{"formula": "K2SnGeBr6", "sg": "R3", "xc": "r2SCAN+rVV10 shifted to the HSE06 gap", "static refractive index n(0)": 2.11, "optical permittivity ε_opt": 4.45, "index of refraction at 589 nm": 2.39, "optical anisotropy Δn in the long-wavelength limit": 0.014, "birefringence at a wavelength of 589 nm": 0.039, "direct optical absorption onset E_onset at 1 μm⁻¹ [eV]": 2.19}
{"formula": "Tl3Pu2TiS6", "sg": "C2/m", "xc": "r2SCAN shifted to the HSE06 gap", "static refractive index n(0)": 2.80, "optical permittivity ε_opt": 7.85, "index of refraction at 589 nm": 3.33, "optical anisotropy Δn in the long-wavelength limit": 0.203, "birefringence at a wavelength of 589 nm": 0.722, "direct optical absorption onset E_onset at 1 μm⁻¹ [eV]": 1.81}
{"formula": "LiTlCa2Cl6", "sg": "R3", "xc": "r2SCAN+rVV10 shifted to the HSE06 gap", "static refractive index n(0)": 1.76, "optical permittivity ε_opt": 3.11, "index of refraction at 589 nm": 1.80, "optical anisotropy Δn in the long-wavelength limit": 0.020, "birefringence at a wavelength of 589 nm": 0.022, "Vd": 34}
{"formula": "Tl2PbCr2O8", "sg": "R-3m", "xc": "r2SCAN shifted to the HSE06 gap", "static refractive index n(0)": 2.32, "optical permittivity ε_opt": 5.36, "index of refraction at 589 nm": 2.46, "optical anisotropy Δn in the long-wavelength limit": 0.048, "birefringence at a wavelength of 589 nm": 0.101, "Vd": 11}
{"formula": "CaGeI4", "sg": "C2/m", "xc": "r2SCAN+rVV10 shifted to the HSE06 gap", "static refractive index n(0)": 2.34, "optical permittivity ε_opt": 5.47, "index of refraction at 589 nm": 2.51, "optical anisotropy Δn in the long-wavelength limit": 0.083, "birefringence at a wavelength of 589 nm": 0.122, "Vd": 10}
{"formula": "AcHBrCl", "sg": "R3m", "xc": "r2SCAN+rVV10 shifted to the HSE06 gap", "static refractive index n(0)": 1.92, "optical permittivity ε_opt": 3.68, "index of refraction at 589 nm": 1.96, "optical anisotropy Δn in the long-wavelength limit": 0.087, "birefringence at a wavelength of 589 nm": 0.096, "Vd": 33}
{"formula": "Na2FeGeF6", "sg": "P1", "xc": "r2SCAN+U shifted to the HSE06 gap", "static refractive index n(0)": 1.60, "optical permittivity ε_opt": 2.55, "index of refraction at 589 nm": 1.63, "optical anisotropy Δn in the long-wavelength limit": 0.007, "birefringence at a wavelength of 589 nm": 0.010, "Vd": 28}
{"formula": "In2PaTaO8", "sg": "Cmmm", "xc": "r2SCAN shifted to the HSE06 gap", "static refractive index n(0)": 2.05, "optical permittivity ε_opt": 4.22, "index of refraction at 589 nm": 2.10, "optical anisotropy Δn in the long-wavelength limit": 0.186, "birefringence at a wavelength of 589 nm": 0.201, "Vd": 32}
{"formula": "TlAgMnBr4", "sg": "P2_1/m", "xc": "r2SCAN+U+rVV10 shifted to the HSE06 gap", "static refractive index n(0)": 2.04, "optical permittivity ε_opt": 4.16, "index of refraction at 589 nm": 2.11, "optical anisotropy Δn in the long-wavelength limit": 0.097, "birefringence at a wavelength of 589 nm": 0.110, "Vd": 21}
{"formula": "PtP2O6F2", "sg": "P-3", "xc": "r2SCAN+rVV10 shifted to the HSE06 gap", "static refractive index n(0)": 1.79, "optical permittivity ε_opt": 3.20, "index of refraction at 589 nm": 1.83, "optical anisotropy Δn in the long-wavelength limit": 0.091, "birefringence at a wavelength of 589 nm": 0.105, "Vd": 30}
{"formula": "Rb3NaCe2Te6", "sg": "C2/m", "xc": "r2SCAN+rVV10 shifted to the HSE06 gap", "static refractive index n(0)": 2.63, "optical permittivity ε_opt": 6.93, "index of refraction at 589 nm": 2.65, "optical anisotropy Δn in the long-wavelength limit": 0.303, "birefringence at a wavelength of 589 nm": 0.082, "direct optical absorption onset E_onset at 1 μm⁻¹ [eV]": 1.56}
{"formula": "NaLi2Bi3S6", "sg": "C2/m", "xc": "r2SCAN shifted to the HSE06 gap", "static refractive index n(0)": 2.97, "optical permittivity ε_opt": 8.84, "index of refraction at 589 nm": 3.36, "optical anisotropy Δn in the long-wavelength limit": 0.173, "birefringence at a wavelength of 589 nm": 0.221, "direct optical absorption onset E_onset at 1 μm⁻¹ [eV]": 2.49}
{"formula": "lithium nitridotungstate", "sg": "P4_2/nmc", "xc": "r2SCAN shifted to the HSE06 gap", "static refractive index n(0)": 2.19, "optical permittivity ε_opt": 4.78, "index of refraction at 589 nm": 2.26, "optical anisotropy Δn in the long-wavelength limit": 0.137, "birefringence at a wavelength of 589 nm": 0.154, "Vd": 22}
{"formula": "RbK2Tl3Br6", "sg": "C2/m", "xc": "r2SCAN+rVV10 shifted to the HSE06 gap", "static refractive index n(0)": 1.88, "optical permittivity ε_opt": 3.52, "index of refraction at 589 nm": 1.93, "optical anisotropy Δn in the long-wavelength limit": 0.004, "birefringence at a wavelength of 589 nm": 0.005, "Vd": 21}
{"formula": "C14H14CdCl2N2O", "sg": "P-1", "xc": "r2SCAN+rVV10 shifted to the HSE06 gap", "static refractive index n(0)": 1.87, "optical permittivity ε_opt": 3.51, "index of refraction at 589 nm": 2.02, "optical anisotropy Δn in the long-wavelength limit": 0.563, "birefringence at a wavelength of 589 nm": 0.850, "direct optical absorption onset E_onset at 1 μm⁻¹ [eV]": 2.82}
{"formula": "Cu2ZnF8", "sg": "P21/c", "xc": "r2SCAN shifted to the HSE06 gap", "static refractive index n(0)": 1.78, "optical permittivity ε_opt": 3.15, "index of refraction at 589 nm": 1.85, "optical anisotropy Δn in the long-wavelength limit": 0.428, "birefringence at a wavelength of 589 nm": 0.504, "Vd": 12}